Calculated properties

Formula, Space group, System, Method, E_vac − EF [eV]
Fe2Co5Be, Pbam, (041) surface, DFT-r2SCAN, 4.94
Y4ZrN5, I4/m, (310) surface, r²SCAN+rVV10, 1.92